According to rev-vdW-DF2, IrO(ads) on O-precovered Ir(111) with an O areal density of 7.8 × 10^14 cm⁻² (in-plane cell area 1.03 nm²) has a shortest iridium-iridium bond from adsorbate to surface of 2.49 angstrom and a d_Ir–O of the adsorbed species of 1.70 angstrom.